Calculated properties

When monoclinic Li3 Ni2 O6 Sb1 in C2/c, no. 15 is calculated with DFT (PBEsol) (remark: doubtful: the gap is so narrow that the bands may be inverted), the reciprocal of the direction-averaged inverse hole effective mass is 8.685 m0.
We ran DFT (PBEsol) on rhombohedral perovskite RbGeI3 (remark: doubtful: the gap is so narrow that the bands may be inverted) and found that its reciprocal of the direction-averaged inverse hole effective mass is 0.031 m0.
When Cd2InVO6 in C2/m is calculated with DFT (PBEsol) (remark: doubtful), the reciprocal of the direction-averaged inverse hole effective mass is 1.969 m0.
When monoclinic Cd2 Te3 Zn1 in Cm, no. 8 (+0.5% uniaxial strain along [001]) is calculated with DFT (PBE), the reciprocal of the direction-averaged inverse hole effective mass is 0.149 m0, the strain energy E_s is 0.077 meV/atom and the uniaxial stress (+ tensile, − compressive) is 0.217 GPa.
When monoclinic ordered GeSe0.75Te0.25 in Pm, no. 6 is calculated with r2SCAN+rVV10, the reciprocal of the direction-averaged inverse hole effective mass is 0.361 m0.
When monoclinic ordered Ta1.5Nb0.5O5 in Pm, no. 6 (at 20 GPa) is calculated with DFT (PBE), the reciprocal of the direction-averaged inverse hole effective mass is 1.771 m0.
When Li5PS4Cl2 in Amm2 (-0.75% uniaxial strain along [010]) is calculated with r2SCAN meta-GGA, the reciprocal of the direction-averaged inverse hole effective mass is 1.401 m0.
When tetragonal ordered Cd0.2Zn0.8S in I-4m2, no. 119 (on the lattice of CdZn4Se5) is calculated with DFT (PBE), the reciprocal of the direction-averaged inverse hole effective mass is 0.317 m0.
When monoclinic ordered Sn0.125Si0.875C in Cm, no. 8 is calculated with GFN1-xTB (tight binding), the reciprocal of the direction-averaged inverse hole effective mass is 1.264 m0.
When monoclinic ordered Ga0.5Al0.5Sb in Cm, no. 8 (+3.6% uniaxial strain along [100]) is calculated with DFT (PBEsol), the reciprocal of the direction-averaged inverse hole effective mass is 0.079 m0, the strain energy E_s is 9.957 meV/atom and the uniaxial stress (+ tensile, − compressive) is 3.087 GPa.
When cubic Bi1 Li5 O1 in F-43m, no. 216 is calculated with r2SCAN+D4, the reciprocal of the direction-averaged inverse hole effective mass is 0.171 m0.
We ran DFT (PBE) on h-BN in P63/mmc, no. 194 (-2.4% uniaxial strain along [11-20]) (remark: doubtful) and found that its reciprocal of the direction-averaged inverse hole effective mass is 0.952 m0.
When monoclinic Br1 Cs3 I2 in C2/m, no. 12 is calculated with TPSS, the reciprocal of the direction-averaged inverse hole effective mass is 1.119 m0.
When rhombohedral ordered Cd0.5Zn0.5SnO3 in R3, no. 146 is calculated with r2SCAN meta-GGA, the reciprocal of the direction-averaged inverse hole effective mass is 2.595 m0.
When monoclinic ordered Hf0.5Zr0.5O2 in P21/m, no. 11 (-1.5% biaxial strain in the (010) plane, other dimensions held) is calculated with WC (remark: doubtful: the differences between the cells may be largely numerical noise or rounding), the reciprocal of the direction-averaged inverse hole effective mass is 1.176 m0.
We ran DFT (PBE) on SnSiO4 in Fmmm (on the lattice of GeSiO4) (remark: doubtful) and found that its reciprocal of the direction-averaged inverse hole effective mass is 1.644 m0.
We ran r2SCAN+rVV10 on rhombohedral O6 Pb1 Sb2 in R3, no. 146 (remark: doubtful) and found that its reciprocal of the direction-averaged inverse hole effective mass is 4.740 m0.
When orthorhombic F8 Nb1 Sb1 in Cmmm, no. 65 is calculated with PBE+D3(BJ), the reciprocal of the direction-averaged inverse hole effective mass is 1.709 m0.
We ran r2SCAN meta-GGA on CsRbZrCl6 in F-43m (remark: doubtful) and found that its reciprocal of the direction-averaged inverse hole effective mass is 2.167 m0.
When monoclinic Ag1 Al3 Cu2 O6 in C2/m, no. 12 is calculated with DFT (PBEsol), the reciprocal of the direction-averaged inverse hole effective mass is 1.418 m0.
When orthorhombic ordered Ga0.5Al0.5P in Pmc21, no. 26 (+1.2% uniaxial strain along [001]) is calculated with DFT (PBE), the reciprocal of the direction-averaged inverse hole effective mass is 0.329 m0, the strain energy E_s is 1.444 meV/atom and the uniaxial stress (+ tensile, − compressive) is 1.886 GPa.
We ran PBEsol+D3 on rhombohedral As3 O12 Rb1 Sn2 in R-3, no. 148 (remark: doubtful) and found that its reciprocal of the direction-averaged inverse hole effective mass is 4.767 m0.
We ran DFT-LDA on tetragonal ordered Y3In0.5Al0.5N4 in P-42m, no. 111 and found that its reciprocal of the direction-averaged inverse hole effective mass is 1.532 m0.
We ran optB88-vdW on monoclinic ordered Sn0.75Ge0.25Se in Pm, no. 6 and found that its reciprocal of the direction-averaged inverse hole effective mass is 0.376 m0.
We ran GFN1-xTB (tight binding) on SnGeSi4N8 in Pm (+2.4% biaxial strain in the (001) plane, other dimensions held) and found that its reciprocal of the direction-averaged inverse hole effective mass is 2.292 m0, its strain energy E_s is 14.33 meV/atom and its average of the two in-plane principal stresses (tension taken as positive) is 7.805 GPa.
We ran DFT-LDA on orthorhombic O1 Sn1 in Pmn21, no. 31 and found that its reciprocal of the direction-averaged inverse hole effective mass is 0.851 m0.
When tetragonal Mn1 Rb1 Sb1 in P4/nmm, no. 129 is calculated with DFT (PBEsol) (remark: doubtful), the reciprocal of the direction-averaged inverse hole effective mass is 0.732 m0.
We ran DFT (PBEsol) on scheelite-type AgReO4 (+2.4% biaxial strain in the (100) plane) (remark: doubtful) and found that its reciprocal of the direction-averaged inverse hole effective mass is 2.122 m0.
We ran DFT (PBEsol) on monoclinic Bi5 Sb3 Te12 in Pm, no. 6 and found that its reciprocal of the direction-averaged inverse hole effective mass is 0.138 m0.
We ran DFT (PBEsol) on trigonal Hf1 S6 Sn2 in P-3m1, no. 164 (-3% biaxial strain in the (0001) plane, other dimensions held) and found that its reciprocal of the direction-averaged inverse hole effective mass is 0.350 m0.
When orthorhombic ordered Mo0.75W0.25S2 in Imm2, no. 44 (+0.75% uniaxial strain along [001]) is calculated with DFT (PBE), the reciprocal of the direction-averaged inverse hole effective mass is 0.663 m0.
When YAlO3 in Pnma (-2% uniaxial strain along [001]) is calculated with DFT (PBEsol), the reciprocal of the direction-averaged inverse hole effective mass is 1.224 m0, the strain energy E_s is 3.722 meV/atom and the uniaxial stress (+ tensile, − compressive) is -5.710 GPa.